Simulation summary

According to DFT-PBE, Hf2Ge (I4/mcm) (+2% biaxial strain in the (001) plane, other dimensions held) (remark: doubtful) has an energy relative to the unstrained cell of 14.59 meV/atom. According to rev-vdW-DF2, ordered GeSe$_{0.5}$Te$_{0.5}$ (#11) ([010]–[100] shear strain: +1.2%) has an energy relative to the unstrained cell of 0.605 meV/atom and a shear stress of 0.629 GPa. At the DFT-PBE level, Ir11 Ni1 (#187) (+1.2% uniaxial strain parallel to [1$\bar{1}$00]) (remark: doubtful) shows an energy relative to the unstrained cell of 3.205 meV/atom. According to DFT (LDA), ditantalum pentoxide (#65) ([010]–[100] shear strain: +1.5%) has an energy relative to the unstrained cell of 0.107 meV/atom and a shear stress of 0.166 GPa.